Computed values

crystal & space group & system & theory & remark & result \\
\hline
single Ru adatom on the Mo(110) surface whose outermost layer is one-quarter Sb & - & - & transition-state theory on r2SCAN+rVV10 & not checked against measurements; the adatom is partly embedded, or the surface buckles under it; the added element's arrangement is assumed; the prefactor is assumed, and may be tenfold off & single-path rate of place exchange between adatom and surface atom at 25 °C 5e+07 s⁻¹; single-path rate of place exchange between adatom and surface atom at 100 °C 4.2e+08 s⁻¹; single-path rate of place exchange between adatom and surface atom at 250 °C 4.7e+09 s⁻¹; single-path rate of place exchange between adatom and surface atom at 400 °C 1.8e+10 s⁻¹ \\
diamond cubic Si & Fd-3m & B on Si's site next to a vacancy of Si, in the lowest form on its migration path & DFT-PBEsol & a rival form or path lies close; the same calculation in r2SCAN missed its lab check & defect relaxation volume in charge state -1 at EF = E_VBM -26.3 Å^3; charge-state -1 relaxation volume, Fermi level pinned to the conduction band edge -23.3 Å^3 \\
antiparallel bilayer of MoSe2 in AbA AcA stacking & - & stacking notation starts at the bottom, capitals mark anions & r2SCAN+rVV10 & not checked against measurements & relative energy with respect to AbA BaB stacking 73.02 meV per unit cell; interlayer distance between facing atomic planes 3.848 Å \\
Ru(0001), with a quarter layer of O in hcp hollows (2×2) & - & surface Ru atom (bonded to H and 9 Ru, and to C of the adsorbate; 1.2 Å below the adsorbate-free surface's top heavy atom) beside intact adsorbed RuCp2, coverage 0.99 per nm² & RPBE ΔSCF on r2SCAN+rVV10 geometries & its lab check passed, but had no case like this & Fermi-referenced Ru 3d5/2 XPS binding energy calibrated to a single measured peak 279.63 eV; Ru 3d5/2 BE shift from the substrate signal -0.37 eV \\
wurtzite AlN with Y on 8.33% of the cation sites, with the dopants filling adjacent basal planes in turn & - & stress-free, Al44Y4N48 cell & r2SCAN+rVV10 & - & cell volume normalised by the number of cation sites 21.83 Å^3; unit-cell c/a ratio 1.599; mean u parameter 0.3821 \\
Al3O3N (amorphous) & - & reaction Al-O + H2O → Al-OH + H-O of one molecule with one Al-O bond, via the lowest-energy TS located among the bonds studied & rev-vdW-DF2 on r2SCAN+rVV10 geometries & barely checked against measurements; a learned potential made the glass; probably about 0.2 eV too low, to judge by coupled cluster on molecules; the search is unsure in glasses with a metal; the molecule may have easier ways to react; a higher saddle may lie on the way; includes the molecule's move from another atom, where it may react more easily & barrier height from the molecule's lowest-energy configuration adjacent to the bond 0.19 eV \\
amorphous indium zinc oxide with an atomic In:Zn ratio of 1:2 & - & interstitial H (charge 0; as H on metal; nearest metals Zn at 1.7 Å, In at 2.4 Å, Zn at 2.8 Å, In at 2.9 Å and Zn at 3.1 Å) & LAK on r2SCAN geometries & not checked against measurements; a learned potential made the glass; the structure isn't a minimum in HSE06; this form is never the stable one in HSE06 & overall ESR hyperfine broadening from In, Ga and H nuclei (standard deviation σ) 18.0 mT; second-moment width √M2 of the full In, Ga and H ESR hyperfine envelope omitting the nucleus with the largest share of M2 12.9 mT; spin participation ratio (as a fraction of a cell of about 160 atoms) 0.049 \\
amorphous SiO2 surface bearing 4.1 OH groups per nm² & - & reaction Mo(CO)6 → Mo(CO)5* + CO, surface cell area 1.45 nm² & rev-vdW-DF2//r2SCAN+rVV10 & not checked against measurements; one patch of a glass that a learned potential made; the slab has a lower form & ΔE_rxn (separated reactants → adsorbed products) 0.32 eV; net reaction energy with reactants and products at infinite separation 0.41 eV; E_des of the gaseous product 0.09 eV \\
HF2⁻-induced Si–Si cleavage of SiH2(SiH3)-SiH3 in water (cluster model for Si) & - & 3 additional explicit H₂O, etchant at 1 mol L⁻¹, associative reaction path & ωB97M-V/SMD//B3LYP-D4 & this method missed its lab check; no saddle was found, so a constrained structure stands in for it & Eel(TS2, Si–Si breaking) − Eel(separated reactants) 57.5 kJ/mol \\
gas-phase dissociation GaMe2(acac)⁺ → GaMe(acac) + CH3⁺ & - & acac: acetylacetonato & ωB97M-V//ωB97X-D3(BJ) & not checked against measurements & dissociation energy at 0 K 4.93 eV \\
m-zirconia & - & Ti at the Zr position (TiZr), charge +2, spin 1, about C1 symmetry, nucleus: O with 1 Ti at 1.89 Å and 2 Zr at 2.21 to 2.41 Å, 2.54 Å from the atom with the most spin & DFT-HSE06 & a lower, rearranged state exists & ¹⁷O principal hyperfine coupling constant (smallest in magnitude) -1.51 MHz; ¹⁷O HFC principal value Aii (second largest in magnitude) -24.6 MHz; ¹⁷O HFC principal value Aii (greatest in magnitude) -50.2 MHz; core-polarization contribution to the ¹⁷O isotropic hyperfine coupling constant 20.6 MHz \\
In-Ga-Zn oxide (amorphous, 1:4:1 metal atomic ratio) & - & O atom (neighbours Ga at 1.86 Å (which has 5 O), Ga at 1.93 Å (4 O), Ga at 1.99 Å (4 O), Zn at 2.38 Å (5 O); 2.2 Å from the defect) at an O vacancy holding one H (charge +1; as H on metal; the missing O was bonded to 3 Ga; nearest metals Ga at 1.8 Å, Ga at 2.0 Å, Ga at 2.2 Å, Ga at 3.1 Å and Zn at 3.1 Å) & DFT-r2SCAN & not checked against measurements; a learned potential made the glass; without the cell's charged background, about 0.2 eV higher per unit of positive charge; with the core hole its sign may differ & O 1s binding energy shift without final-state effects, relative to the O average in the defect-free film 1.13 eV; O 1s binding energy shift in the initial-state approximation, relative to the same atom without the defect 0.77 eV \\
isolated neutral Al–Se atom pair & - & lowest electronic state found, unrestricted calculation & scalar-relativistic r2SCAN & - & 2M_S at R = 1.2 Å 1; 2M_S at R = 1.3 Å 1; 2M_S at R = 1.4 Å 1; 2M_S at R = 1.5 Å 1; 2M_S at R = 1.6 Å 1; 2M_S at R = 1.8 Å 1 \\
amorphous In-Ga-Zn oxide (In:Ga:Zn = 1:1:4) & - & O atom (bonded to 1 Ga and 3 Zn at 1.90 to 2.08 Å), defect-free, quenched sample 4 & DFT-r2SCAN & such values missed their lab check; a learned potential made the glass & oxygen-17 quadrupolar coupling C_Q -3.62 MHz; electric-field-gradient (EFG) asymmetry η 0.36 \\
H solute at the Cu Σ5(310)[001] STGB (fcc) & - & interstitial segregant, 2.47 atoms/nm² of boundary & r2SCAN + Landauer transport & this method missed its lab check on pure metals' clean boundaries; may not be converged & change in specific resistance relative to the clean grain boundary 0.054 fΩ m²; AR 0.206 fΩ m²; average reflection probability R 19.1 %; Landauer conductance per unit area 0.9257 ×10¹⁵ S/m² \\
CCHCH2CHCCH2CH2CHO on Ir(111) & - & - & r2SCAN+rVV10//rev-vdW-DF2 & the same calculation in rev-vdW-DF2 missed its lab check & formation energy (gas-phase references: CH4, H2O, H2) 7.09 eV \\